DFT results

Crystal, Space group, measured, Method, Result
Nb2Cr2C3, #12, -, DFT-PBEsol, ρ 7.21 g cm⁻³; signed distance to the hull of all other phases (positive above) 12 meV/atom; total DOS at the Fermi energy 0.53 per eV per atom
CaC2O2N2, R3c, -, DFT (r2SCAN), ρ 2.68 g cm⁻³; signed distance to the hull of all other phases (positive above) 6 meV/atom; cohesive energy (E_coh) 6.00 eV/atom
CuInSiS4, #82, -, DFT (r2SCAN), ρ 3.65 g cm⁻³; signed distance to the hull of all other phases (positive above) -8 meV/atom; cohesive energy (E_coh) 3.94 eV/atom
Y2PbTe, R-3m, -, r2SCAN+rVV10, ρ 7.05 g cm⁻³; signed distance to the hull of all other phases (positive above) 16 meV/atom; cohesive energy (E_coh) 4.78 eV/atom; total DOS at the Fermi energy 0.16 per eV per atom
Cu2NiSiO5, #12, -, DFT (r2SCAN), ρ 4.84 g cm⁻³; signed distance to the hull of all other phases (positive above) 45 meV/atom; cohesive energy (E_coh) 5.04 eV/atom
rock-salt SrTe, #225, "density 4.83 g/cm³ (rock-salt), cohesive energy 165 kcal/mol", DFT (r2SCAN), ρ 4.74 g cm⁻³; cohesive energy (E_coh) 4.07 eV/atom
FePSe, #14, "density 6.2 g/cm³ (arsenopyrite type, 298 K, X-ray density)", DFT (r2SCAN), ρ 6.31 g cm⁻³; signed distance to the hull of all other phases (positive above) 3 meV/atom; cohesive energy (E_coh) 3.91 eV/atom
MnCo, #123, -, DFT-PBEsol, ρ 9.05 g cm⁻³; signed distance to the hull of all other phases (positive above) -42 meV/atom; total DOS at the Fermi energy 0.59 per eV per atom
SrH2Cl4, #70, -, r2SCAN+rVV10, ρ 2.49 g cm⁻³; signed distance to the hull of all other phases (positive above) 46 meV/atom; cohesive energy (E_coh) 3.27 eV/atom
HfMnFe4, #216, -, DFT (r2SCAN), ρ 9.45 g cm⁻³; signed distance to the hull of all other phases (positive above) 1 meV/atom; cohesive energy (E_coh) 4.84 eV/atom; total DOS at the Fermi energy 0.61 per eV per atom
α-Fe2O3, -, density 5.2 g/cm³ (haematite), r2SCAN+U, ρ 5.23 g cm⁻³; signed distance to the hull of all other phases (positive above) -110 meV/atom
NaSi2O4(OH), #12, -, DFT (r2SCAN), ρ 2.49 g cm⁻³; signed distance to the hull of all other phases (positive above) 16 meV/atom; cohesive energy (E_coh) 5.53 eV/atom